Computed values

compound & space group & system & method & remark & result \\
\hline
AlSrSi & P-6m2, no. 187 & r2SCAN-optimized geometry & HSE06 + Boltzmann transport with a constant relaxation time & the same calculation in r2SCAN missed its lab check on Hall coefficients for a constant mean free path; the mean Hall coefficient's sign depends on the scattering that is assumed & weak-field ordinary Hall coefficient at 295 K with the magnetic field along the a axis 1.00 ×10⁻¹⁰ m³/C; ordinary part of the weak-field Hall coefficient at 295 K for H//c (RH < 0 if electron-like) -0.061 ×10⁻¹⁰ m³/C; direction-averaged initial slope dρ_H/dB of the ordinary Hall resistivity at 295 K (negative if electron-like) 0.648 ×10⁻¹⁰ m³/C \\
alpha-quartz SiO2 & - & pair made of a substitutional nitrogen impurity at the oxygen site and the lithium interstitial, charge 0, atom: Li with 1 N at 1.93 Å, 3 O at 2.00 to 2.02 Å and 2 Si at 2.52 to 2.60 Å, part of the defect & HSE06 ΔSCF on r2SCAN geometries & such values missed their lab check, which had only other elements & Li 1s core-level shift with respect to the lithium interstitial in the +1 charge state -2.02 eV \\
the aqueous cleavage of the Ga-O bond of Ga(OH)2(H2O)-OSi(OH)3 (a cluster model of a silicate of Ga) by acid hydrolysis with H3O⁺ & - & 3 further explicit waters, etchant at 1 mol/L, hydrolysis & ωB97M-V/C-PCM//B3LYP-D4 & this method missed its lab check; the change with temperature is unreliable; the metal has fewer neighbors than in many solids, so may react far more easily than its film; the metal may hold too few waters; ωB97M-V's barriers on metals are below measured ones; forms with a further bridge, which can be much lower, were left out & log10 of the Eyring rate constant per bond (s⁻¹) at 80 °C and 1 M etchant 8.6; log10 of the Eyring rate constant per bond (s⁻¹) at 160 °C and 1 M etchant 7.1 \\
CH3* on Rh(111) & - & - & detailed balance with unit sticking on RPBE//rev-vdW-DF2 & the same calculation in rev-vdW-DF2 missed its lab check on binding energies & log10(kd/s⁻¹) for desorption at 200 °C 2.0; log10(kd/s⁻¹) for desorption at 300 °C 4.5; log10(kd/s⁻¹) for desorption at 400 °C 6.2 \\
amorphous HfO2 surface bearing 6.7 OH groups per nm² & - & reaction O-H* + Ru(EtCp)2 → O-Ru(EtCp)* + EtCpH (Ru(EtCp)2 = bis(ethylcyclopentadienyl)ruthenium) at a full inhibitor layer of bis(dimethylamino)dimethylsilane (bound by SiMe2(NMe2)2 + H* → SiC4H12N* + C2H7N; 1.7 per nm²), 1.19 nm² slab cell, gas phase at 10 Pa & transition-state theory on rev-vdW-DF2//r2SCAN+rVV10 & not checked against measurements; a surface atom is drawn up, over an unknown barrier; an unconfirmed saddle; one patch of a glass that a learned potential made; the separated products may be too high; with estimated vibrations & log₁₀ of the net reaction rate per surface site (s⁻¹) at 150 °C, side reactions ignored -38.3; log₁₀ of the net reaction rate per surface site (s⁻¹) at 250 °C, side reactions ignored -31.4; log₁₀ of the net reaction rate per surface site (s⁻¹) at 350 °C, side reactions ignored -26.6 \\
SiOₓ (amorphous, x = 1.75, cell formula Si40O70) & - & reaction Si-Si + H2O → Si-OH + H-Si of one molecule with one Si-Si bond, at one 2.29 Å bond picked for a low transition state and as typical, with the attacked Si bonded to 3 O and 1 Si, and the leaving Si to 3 O and 1 Si at angles of 100°, 109° and 120° to the bond, before the molecule comes & r2SCAN+rVV10 & the glass is a bond-switching model & net atomic charge on the attacked Si (Bader) 2.51 e; q_Bader(leaving Si) 2.43 e \\
aqueous oxidation of the Si-C bond of Si(OH)3-CH2SiH3 (a cluster model of SiC or SiCO) by H2O2 with F⁻ & - & 3 extra waters included explicitly, relative to the preassociated etchant at 1 M, multistep oxidation path & ωB97M-V/C-PCM//B3LYP-D4 & this method missed its lab check; in ωB97M-V/SMD it lies below a neighboring minimum, so is no barrier from that side & free energy of TS1 (Si–O formation with H transfer) relative to the isolated reactants at 25 °C 67.6 kJ/mol \\
aqueous conversion of [Cu(C2H7NO)2(H2O)2]²⁺ (octahedral, doublet, ligand bound by 2 alcohol OH and 2 amine N, protonated at coordinated alcohol O ×2) to [Cu(C2H7NO)2(H2O)]²⁺ (square pyramidal, doublet, ligand bound by 2 alcohol OH and 2 amine N, protonated at coordinated alcohol O ×2) & - & balanced by liquid water; ligand, in any protonation state: ethanolamine & LC-ωPBE-D3(BJ)/SMD//B3LYP-D4 with no outer waters & not checked against measurements & change in standard Gibbs free energy at 25 °C -4.3 kJ/mol \\
4H-SiC & P6_3mc, no. 186 & substitutional copper impurity at the silicon site, 4H polytype, charge -2, spin 1/2, on the hexagonal site of Si, about Cs symmetry, nucleus: Si with 4 C at 1.81 to 1.91 Å, 3.08 Å from the atom with the most spin, mean of 2 alike & DD-PBE0 on HSE06 geometries & the isotropic part lacks core polarization & ²⁹Si Fermi contact term -7.35 MHz; anisotropic ²⁹Si hyperfine constant b (A∥ = a + 2b) -0.91 MHz \\
reaction CuI* + Al* → AlI* + Cu* on Al-terminated θ-CuAl2(001) & - & - & harmonic transition-state theory on RPBE//rev-vdW-DF2 & the saddle is only one stage's, and another may be higher; a lower minimum lies just before the saddle; DFT didn't follow the whole path & 200 °C forward rate constant per site at unit coverages, log10(k/s⁻¹) 7.1; 300 °C forward rate constant per site at unit coverages, log10(k/s⁻¹) 8.2; 400 °C forward rate constant per site at unit coverages, log10(k/s⁻¹) 8.9 \\
Ni_4 cluster on the clean GaN(10-10) surface & - & minimum-energy configuration found, non-reacted with the surface & rev-vdW-DF2 & the same calculation in r2SCAN+rVV10 missed its lab check & island binding energy per atom with respect to well-separated adatoms (> 0 if bound) 0.66 eV; detachment energy of one atom to an isolated adatom 0.82 eV; formation energy per atom with respect to bulk metal 1.19 eV; dissociation energy into adsorbed 2-atom and 2-atom clusters 0.74 eV \\
hydroxylated monoclinic ZrO2(-111) surface (4.5 bridging OH/nm²) & - & C atom (bonded to 3 H and Si; one of 2 alike) of intact adsorbed SiMe2(NMe2)2, areal coverage of 0.75 per square nanometer & r2SCAN+rVV10 & a bond of the surface opens & d(C–H) 1.09 Å; d(C–Si) 1.88 Å; vertical distance above the highest heavy atom of the adsorbate-free surface 3.7 Å \\
α-Ti & P63/mmc & Ga on Ti's site next to a vacancy of Ti, in the lowest form on its migration path & DFT (r2SCAN) & a rival form or path lies close; the same calculation in PBEsol missed its lab check & Ω_rel -9.4 Å³ \\
InGaZnO4 (amorphous) & - & O atom (bonded to 1 In and 3 Zn; 3.74 Å from the defect) at an O vacancy holding one H (charge -1; as H on metal; the missing O was bonded to 1 In and 3 Zn; nearest metals Zn at 1.7 Å, Zn at 1.9 Å, Zn at 2.6 Å, In at 3.1 Å and Ga at 3.3 Å) & DFT (r2SCAN) & not checked against measurements; a learned potential made the glass; metals trap two of the electrons, and in HSE06 such forms are almost never as stable as charge +1; without the cell's charged background, about 0.2 eV higher per unit of positive charge; with the core hole its sign may differ & O 1s XPS binding energy shift (initial-state approximation) referenced to the mean of all O sites in the defect-free film 0.15 eV; initial-state O 1s core-level binding energy shift relative to the same atom in the defect-free structure 0.05 eV \\
polar orthorhombic (Pca21) Hf0.25Zr0.75O2 with Ce on 6.25% of the cation sites & - & fully relaxed, one Zr23Hf7Ce2O64 SQS, uniform switching through the tetragonal P4_2/nmc structure & DFT (r2SCAN) & the same calculation in r2SCAN+rVV10 missed its lab check; real films switch at far lower fields & ideal coercive field from the steepest point of the switching energy profile, forward 10.2 MV/cm; Ec,int from the path's maximum slope, backward direction 9.9 MV/cm \\
ZnO & - & substitutional phosphorus impurity at the zinc site, defect charge +3, conc. 1E20 cm-3, w/o free-carrier scattering, directional avg. & PBEsol (partly with r2SCAN force constants) + T-matrix and Boltzmann transport & the same calculation in r2SCAN missed its lab check on dopants that give free carriers; the defect's scattering is probably a little low & phonon thermal conductivity at 300 K with defect-induced force-constant changes but no mass difference 22.3 W m-1 K-1 \\
CCHCHCC* → CHCC* + CHC* on Al/Co-terminated CoAl(110) & - & - & rev-vdW-DF2 & this method missed its lab check & activation barrier relative to the adsorbed reactant 1.66 eV \\
Ga–O bond cleavage in GaF2(H2O)-OGa(OH)2(H2O) (a cluster model of Ga2O3) by HCl in aqueous solution & - & pathway with the new ligand coordinating to the metal first, 3 additional explicit waters, preformed etchant complex at 1 mol/L & r2SCAN-D4/SMD//B3LYP-D4 & this method missed its lab check; the metal has fewer neighbors than in many solids, so may react far more easily than its film; the metal may hold too few waters; ωB97M-V's barriers on metals are below measured ones; forms with a further bridge, which can be much lower, were left out & Gibbs free energy barrier at 25 °C (largest rise from the reactants or any preceding minimum) 36.6 kJ/mol; per-bond log10 TST rate (rate in s⁻¹) for 1 M preassociated etchant at T = 25 °C 6.4 \\
Ti3AlC(001)/a-HfO2/Ti3AlC(001) stack & - & Ti atom (bonded to 2 C at 2.08 Å and 3 Al at 2.82 to 3.12 Å; 2.2 Å into the electrode from the electrode's outer plane) in a stack & DFT (r2SCAN) & one small model of the interface; the stack's own moments are left out & ground-state atoms-in-molecules (AIM) charge on Ti 1.17 e \\
gaseous Ge2H6S (SMILES [GeH3][S][GeH3]) & - & from the crystal with space group Pbcn, 8 formula units per primitive cell, hypothetical packing copied from the Si analogue & rev-vdW-DF2 & - & permanent dipole moment 1.21 D; lowest harmonic frequency ω_min 61 cm^-1; average Ge–S bond length 2.234 Å \\
Nb & Im-3m, no. 229 & H bound to a monovacancy, H at a site neighboring 5 Nb & DFT (r2SCAN) & - & smallest ħω of the three localized H modes in a rigid host lattice 67 meV; H vibrational energy ħω (middle of three modes, frozen host lattice) 67 meV; highest vibrational mode energy ħω of H (host atoms fixed) 163 meV \\
HF adsorbed on bare anatase TiO2(101) & - & coverage 0.86 per nm², intact & r2SCAN+rVV10 & not checked against measurements & adsorption energy, defined as E(adsorbate/surface) − E(surface) − E(free adsorbate) -0.70 eV \\
chlorine substituting for oxygen in amorphous gallium zinc oxide with Ga:Zn = 5:1 & - & on a threefold-coordinated O site with Ga neighbors at 1.84, 1.92 and 1.96 Å in the pristine host & DFT (r2SCAN) & a learned potential made the glass; not checked against measurements; one site in one model & trap depth Ec − Et (1+/1-) -0.60 eV \\
cyclo[CCH2CH2CHCHCH2CH2CH] adsorbed on Ir(111) precovered with 3.9 O per nm² & - & 1.03 nm² cell & r2SCAN+rVV10//rev-vdW-DF2 & the same calculation in rev-vdW-DF2 missed its lab check on clean surfaces & ΔE_form (ref. CH4(g) and H2(g)) 7.07 eV; coverage-induced change in adsorption energy from the clean surface (positive if weaker) 0.25 eV \\